Computed values

hexagonal ThFr2F6 [P-62m, hexagonal] was studied in r²SCAN, where its electron DOS effective mass equals 0.69 m_0, its Nc at room temperature equals 1.4e+19 cm⁻³, its gap to the next-higher conduction band equals 0.77 eV, its mh* equals 17 m_0, its hole DOS mass mdh equals 25 m_0 and its effective DOS Nv (T = 300 K) equals 3.2e+21 cm⁻³.

Within r2SCAN+rVV10, cubic SrK6I8 [Fm-3m, cubic] is found to have an electron DOS effective mass of 0.34 m_0, a Nc at room temperature of 5e+18 cm⁻³, a gap to the next-higher conduction band of 0.35 eV, a mh* of 3.0 m_0, a hole DOS mass mdh of 5.4 m_0 and an effective DOS Nv (T = 300 K) of 3.2e+20 cm⁻³.

Within r²SCAN, half-Heusler PdYSb is found to have an electron DOS effective mass of 2.4 m_0, a Nc at room temperature of 9.3e+19 cm⁻³, a gap to the next-higher conduction band of 1.78 eV, a mh* of 0.21 m_0, a hole DOS mass mdh of 0.63 m_0 and an effective DOS Nv (T = 300 K) of 1.2e+19 cm⁻³.

rhombohedral magnesium indium telluride (MgIn2Te4) [R-3m, rhombohedral] was studied in r2SCAN+rVV10, where its electron DOS effective mass equals 0.12 m_0, its Nc at room temperature equals 1e+18 cm⁻³, its gap to the next-higher conduction band equals 0.87 eV, its mh* equals 1.4 m_0, its hole DOS mass mdh equals 5.7 m_0 and its effective DOS Nv (T = 300 K) equals 3.4e+20 cm⁻³.